Calculated properties

Formula & Symmetry & Method & Remark & Result \\
\hline
rhombohedral Ca3CdBr8 & #166 & r2SCAN+rVV10 & - & atomic volume 31 Å³ per atom \\
monoclinic CsPuF5 & #15 & r2SCAN shifted to the HSE06 gap & - & photon energy at which the direct absorption coefficient reaches 1 μm⁻¹ 3.85 eV; calculated absorption onset energy minus bandgap 0.09 eV; photon energy at which the direct absorption coefficient reaches 10 μm⁻¹ 7.47 eV; direct absorption coefficient at 589 nm 0.00 per μm; photovoltaic efficiency limit of a 0.5 μm film from direct optical transitions 0.2 % \\
orthorhombic TbSnGe & #63 & r2SCAN meta-GGA & - & shortest Ge–Ge distance 2.61 Å; shortest Sn–Sn distance 2.94 Å; minimum Tb–Ge interatomic distance 3.03 Å \\
trigonal YMgCu2Ge2 & #164 & r2SCAN meta-GGA & - & bulk elastic modulus 93 GPa \\
monoclinic DyFeGe2 & #11 & r2SCAN meta-GGA & - & (ρλ)_max (worst transport axis) 48.6 ×10⁻¹⁶ Ω m² \\
monoclinic CaMnB2O5 & #14 & r2SCAN+U & - & 46 component of the elastic stiffness tensor in Voigt notation 1.3 GPa \\
Cs3SrCu2Br9 & P-3m1 & HSE06 hybrid DFT & - & calculated band gap 0.6 eV \\
triclinic KHg2ZnF8 & #2 & r2SCAN meta-GGA & - & net spin magnetic moment including spin–orbit interaction 0.97 μB per formula unit \\
tetragonal Rb2WOCl5 & #107 & r2SCAN+U+rVV10 & - & zz component of the Rb electric-field-gradient tensor in its principal axis system 2.23 ×10²¹ V/m²; asymmetry parameter of the electric field gradient at Rb 0.34; size of the Rb NMR quadrupolar coupling C_Q 7.19 MHz; position of the highest-frequency peak in the rubidium NQR spectrum 3.66 MHz; zz component of the W electric-field-gradient tensor in its principal axis system -12.5 ×10²¹ V/m²; asymmetry parameter of the electric field gradient at W 0.00 \\
tetragonal ordered La3Mg0.5Zn0.5 & #139 & r2SCAN meta-GGA & - & d ln M/d ln V 1.37; incompressibility K 30.5 GPa \\
orthorhombic Ca2Ru5B4 & #69 & r2SCAN meta-GGA & metallic, and in good metals electrons carry most of the heat & ratio of bulk to shear moduli (K/G) 2.73; longitudinal speed of sound 6.04 km s⁻¹; S-wave velocity V_S 3.00 km s⁻¹; average acoustic velocity 3.37 km s⁻¹; characteristic Debye temperature Θ 418 K; κ_L,min 1.2 W/(m·K) \\
tetragonal La3MgN3 & #123 & r2SCAN meta-GGA & - & volume magnetization μ_0M 0.022 T; spin polarisation at the Fermi level -59 % \\
orthorhombic BNH2Br2 & #36 & r2SCAN+rVV10 & - & m_h* (∥ a) 1.1 m_0; effective hole mass parallel to b 1.6 m_0; effective mass of holes in the c direction 2.6 m_0 \\
orthorhombic BaSr2SnO5 & #71 & r2SCAN meta-GGA & - & electron effective mass 0.40 m_0 \\
monoclinic K3Ac2BiO6 & #12 & r2SCAN meta-GGA & - & mean K Bader volume 20.1 Å3; mean Bi Bader volume 19.7 Å3; mean Ac Bader volume 22.5 Å3; mean O Bader volume 17.5 Å3 \\
monoclinic TaNb4Sn & #12 & r2SCAN meta-GGA & - & real permittivity ε′ at 633 nm 1.6; imaginary relative permittivity (2nk) at 633 nm 25 \\